At the HSEsol level, B4N2AsP [Pm, No. 6] (remark: doubtful: the cell and its end members may not have kept one structure) shows a mixing energy relative to B2NP and B2NAs in the Pmn21 structure of 6.743 meV atom⁻¹.